Q: What does PET-MAD-S 1.6+D3(BJ) (machine-learned potential) give for Zn2HgMgTe3Se in #1?
A: The modulus of rigidity (Hill average) is 18.80 GPa, the isotropic Young's modulus in the Voigt–Reuss–Hill (VRH) scheme is 49.73 GPa, the highest Γ-point phonon frequency of the simulation cell is 282.0 cm^-1, the energy of mixing ΔE_mix (reference states: MgHgZn2Te4 and MgHgZn2Se4, both in space group I-4) is 7.661 meV/atom, the Poisson's ratio (Hill) is 0.322 and the polycrystalline longitudinal sound velocity is 3.512 km s⁻¹.

Q: What does PBEsol give for Ga3In2P2Sb3 in #8?
A: The modulus of rigidity (Hill average) is 31.00 GPa, the isotropic Young's modulus in the Voigt–Reuss–Hill (VRH) scheme is 78.55 GPa, the Poisson's ratio (Hill) is 0.267, the empirical Vickers hardness estimate is 4.681 GPa, the polycrystalline longitudinal sound velocity is 4.276 km s⁻¹ and the v_t (polycrystal) is 2.411 km s⁻¹.

Task: estimate the PBEsol result for TaCa3N3 in #63.
Answer: modulus of rigidity (Hill average) 47.28 GPa, isotropic Young's modulus in the Voigt–Reuss–Hill (VRH) scheme 120.0 GPa, Poisson's ratio (Hill) 0.269, polycrystalline longitudinal sound velocity 5.540 km s⁻¹ and v_t (polycrystal) 3.114 km s⁻¹

Task: estimate the PET-OMat-S (machine-learned potential) result for GaAl3Pd10Mg2 in #38.
Answer: modulus of rigidity (Hill average) 50.23 GPa, isotropic Young's modulus in the Voigt–Reuss–Hill (VRH) scheme 133.4 GPa, highest Γ-point phonon frequency of the simulation cell 345.3 cm^-1, energy of mixing ΔE_mix (reference states: MgPd5Al2 and MgPd5Ga2, both in space group I4/mmm) -0.051 meV/atom, Poisson's ratio (Hill) 0.328 and polycrystalline longitudinal sound velocity 4.763 km s⁻¹

Task: estimate the MACE-MPA-0 (machine-learned potential) result for Sn3Si3N8 in Pm.
Answer: modulus of rigidity (Hill average) 52.02 GPa, isotropic Young's modulus in the Voigt–Reuss–Hill (VRH) scheme 138.6 GPa, highest Γ-point phonon frequency of the simulation cell 853.3 cm^-1, energy of mixing ΔE_mix (reference states: Si3N4 and Sn3N4, both in space group P63/m) 84.51 meV/atom, Poisson's ratio (Hill) 0.332 and empirical Vickers hardness estimate 7.855 GPa

Task: estimate the MACE-MPA-0 (machine-learned potential) result for InMn3Ti5 in #44.
Answer: modulus of rigidity (Hill average) 54.82 GPa, isotropic Young's modulus in the Voigt–Reuss–Hill (VRH) scheme 141.3 GPa, highest Γ-point phonon frequency of the simulation cell 255.9 cm^-1, Poisson's ratio (Hill) 0.288, polycrystalline longitudinal sound velocity 5.378 km s⁻¹ and v_t (polycrystal) 2.933 km s⁻¹

Q: What does rigid-ion Morse (force field) give for ilmenite-type zinc metatitanate?
A: The modulus of rigidity (Hill average) is 72.74 GPa, the isotropic Young's modulus in the Voigt–Reuss–Hill (VRH) scheme is 190.4 GPa, the elastic tensor component C11 is 330.1 GPa, the elastic tensor component C12 is 130.7 GPa, the elastic tensor component C13 is 78.29 GPa and the elastic tensor component C33 is 277.1 GPa.

Q: What does MACE-MPA-0+D3(BJ) (machine-learned potential) give for wolframite-type scandium tantalate?
A: The modulus of rigidity (Hill average) is 71.19 GPa, the isotropic Young's modulus in the Voigt–Reuss–Hill (VRH) scheme is 187.6 GPa, the Poisson's ratio (Hill) is 0.318, the polycrystalline longitudinal sound velocity is 6.248 km s⁻¹, the v_t (polycrystal) is 3.230 km s⁻¹ and the elastic-constant Debye temperature T_D is 473.4 K.

Task: estimate the PBEsol result for SnPb4S4Se in #8.
Answer: modulus of rigidity (Hill average) 31.58 GPa, isotropic Young's modulus in the Voigt–Reuss–Hill (VRH) scheme 80.17 GPa, Poisson's ratio (Hill) 0.269, polycrystalline longitudinal sound velocity 3.668 km s⁻¹, v_t (polycrystal) 2.061 km s⁻¹ and elastic-constant Debye temperature T_D 231.1 K

Q: What does PET-OMat-S (machine-learned potential) give for Pd8Rh in #139?
A: The modulus of rigidity (Hill average) is 48.80 GPa, the isotropic Young's modulus in the Voigt–Reuss–Hill (VRH) scheme is 132.8 GPa, the elastic tensor component C11 is 243.2 GPa, the elastic tensor component C12 is 92.94 GPa, the elastic tensor component C13 is 141.3 GPa and the elastic tensor component C33 is 193.2 GPa.

Q: What does PET-OMat-S (machine-learned potential) give for In3Au in #59 (remark: doubtful: it relaxed to a cell whose proportions differ from the given one's by over 8%)?
A: The modulus of rigidity (Hill average) is 7.42 GPa, the isotropic Young's modulus in the Voigt–Reuss–Hill (VRH) scheme is 20.89 GPa, the Poisson's ratio (Hill) is 0.408, the polycrystalline longitudinal sound velocity is 2.307 km s⁻¹, the v_t (polycrystal) is 0.909 km s⁻¹ and the elastic-constant Debye temperature T_D is 104.8 K.

Task: estimate the EAM (force field) result for Pd2Pt3Fe4 in #12.
Answer: modulus of rigidity (Hill average) 59.34 GPa, isotropic Young's modulus in the Voigt–Reuss–Hill (VRH) scheme 163.1 GPa, Poisson's ratio (Hill) 0.374, polycrystalline longitudinal sound velocity 4.532 km s⁻¹, v_t (polycrystal) 2.033 km s⁻¹ and elastic-constant Debye temperature T_D 289.4 K

Q: What does MACE-MPA-0 (machine-learned potential) give for Ag2ZnSnS4 in I-42m?
A: The modulus of rigidity (Hill average) is 16.73 GPa, the isotropic Young's modulus in the Voigt–Reuss–Hill (VRH) scheme is 45.34 GPa, the elastic tensor component C11 is 59.81 GPa, the elastic tensor component C12 is 45.75 GPa, the elastic tensor component C13 is 46.79 GPa and the elastic tensor component C33 is 73.61 GPa.

Q: What does EAM (force field) give for Ni6PdFe2 in #12?
A: The modulus of rigidity (Hill average) is 60.29 GPa, the isotropic Young's modulus in the Voigt–Reuss–Hill (VRH) scheme is 160.1 GPa, the Poisson's ratio (Hill) is 0.328, the polycrystalline longitudinal sound velocity is 5.086 km s⁻¹, the v_t (polycrystal) is 2.573 km s⁻¹ and the elastic-constant Debye temperature T_D is 379.9 K.

Task: estimate the PET-MAD-S 1.6 (machine-learned potential) result for SnAu3Sc4 in #166.
Answer: modulus of rigidity (Hill average) 27.22 GPa, isotropic Young's modulus in the Voigt–Reuss–Hill (VRH) scheme 74.12 GPa, elastic tensor component C11 135.6 GPa, elastic tensor component C12 77.66 GPa, elastic tensor component C13 61.59 GPa and elastic tensor component C33 131.0 GPa

Q: What does MACE-MPA-0 (machine-learned potential) give for ScVSb in Pnma?
A: The modulus of rigidity (Hill average) is 35.96 GPa, the isotropic Young's modulus in the Voigt–Reuss–Hill (VRH) scheme is 94.93 GPa, the Poisson's ratio (Hill) is 0.320, the polycrystalline longitudinal sound velocity is 4.695 km s⁻¹, the v_t (polycrystal) is 2.416 km s⁻¹ and the elastic-constant Debye temperature T_D is 299.0 K.

Q: What does PET-MAD-S 1.6 (machine-learned potential) give for InAuCu3Sb in #160?
A: The modulus of rigidity (Hill average) is 15.70 GPa, the isotropic Young's modulus in the Voigt–Reuss–Hill (VRH) scheme is 43.97 GPa, the highest Γ-point phonon frequency of the simulation cell is 234.2 cm^-1, the Poisson's ratio (Hill) is 0.400, the polycrystalline longitudinal sound velocity is 3.039 km s⁻¹ and the v_t (polycrystal) is 1.241 km s⁻¹.

Q: What does EAM (force field) give for AgPd7Al in Imm2?
A: The modulus of rigidity (Hill average) is 42.91 GPa, the isotropic Young's modulus in the Voigt–Reuss–Hill (VRH) scheme is 118.4 GPa, the highest Γ-point phonon frequency of the simulation cell is 274.9 cm^-1, the energy of mixing ΔE_mix (reference states: Pd8Al and Ag8Al, both in space group I4/mmm) is 22.70 meV/atom, the Poisson's ratio (Hill) is 0.380 and the polycrystalline longitudinal sound velocity is 4.543 km s⁻¹.

Task: estimate the r2SCAN result for Ga2AlIn3As3Sb3 in #157.
Answer: modulus of rigidity (Hill average) 30.52 GPa, isotropic Young's modulus in the Voigt–Reuss–Hill (VRH) scheme 77.45 GPa, energy of mixing ΔE_mix (reference states: InGaAsSb and InAlAsSb, both in space group P3m1) 0.736 meV/atom, Poisson's ratio (Hill) 0.269, empirical Vickers hardness estimate 4.609 GPa and polycrystalline longitudinal sound velocity 4.269 km s⁻¹

Task: estimate the LDA result for H3SeBr in #160 (remark: doubtful: it relaxed to a cell whose proportions differ from the given one's by over 8%).
Answer: modulus of rigidity (Hill average) 9.75 GPa, isotropic Young's modulus in the Voigt–Reuss–Hill (VRH) scheme 25.48 GPa, elastic tensor component C11 52.38 GPa, elastic tensor component C12 17.10 GPa, elastic tensor component C13 16.15 GPa and elastic tensor component C33 19.66 GPa

Q: What does SevenNet-l3i5 (machine-learned potential) give for Cu4Pd8ScY3 in #71?
A: The modulus of rigidity (Hill average) is 28.60 GPa, the isotropic Young's modulus in the Voigt–Reuss–Hill (VRH) scheme is 79.15 GPa, the highest Γ-point phonon frequency of the simulation cell is 202.4 cm^-1, the energy of mixing ΔE_mix (reference states: ScPd2Cu and YPd2Cu, both in space group I4/mmm) is -0.641 meV/atom, the Poisson's ratio (Hill) is 0.384 and the polycrystalline longitudinal sound velocity is 4.188 km s⁻¹.

Task: estimate the r2SCAN result for AlZnAsS in #8.
Answer: modulus of rigidity (Hill average) 40.41 GPa, isotropic Young's modulus in the Voigt–Reuss–Hill (VRH) scheme 102.8 GPa, Poisson's ratio (Hill) 0.271, polycrystalline longitudinal sound velocity 5.749 km s⁻¹, v_t (polycrystal) 3.220 km s⁻¹ and elastic-constant Debye temperature T_D 385.3 K

Q: What does PBEsol give for AlInSe2 in #160?
A: The modulus of rigidity (Hill average) is 29.04 GPa, the isotropic Young's modulus in the Voigt–Reuss–Hill (VRH) scheme is 73.34 GPa, the elastic tensor component C11 is 92.70 GPa, the elastic tensor component C12 is 33.84 GPa, the elastic tensor component C13 is 29.56 GPa and the elastic tensor component C33 is 92.05 GPa.

Q: What does PET-OMat-S (machine-learned potential) give for La2PAs in #166?
A: The modulus of rigidity (Hill average) is 38.07 GPa, the isotropic Young's modulus in the Voigt–Reuss–Hill (VRH) scheme is 96.08 GPa, the elastic tensor component C11 is 114.8 GPa, the elastic tensor component C12 is 37.78 GPa, the elastic tensor component C13 is 49.08 GPa and the elastic tensor component C33 is 103.6 GPa.